r²SCAN run on amorphous InGaZnO4 cooled from the melt at 270 K/ps, O atom (bonded to 2 In and 1 Ga; 3.22 Å from the defect) at an O vacancy (charge 0; the missing O was bonded to 2 In and 1 Ga; nearest metals Ga at 1.6 Å, In at 1.7 Å, In at 2.5 Å, In at 3.5 Å and In at 3.5 Å) (remark: such values missed their lab check; a learned potential made the glass; the sign means little, as η is near 1) finished: quadrupole coupling C_Q of ¹⁷O = 6.31 MHz, field-gradient asymmetry η = 0.92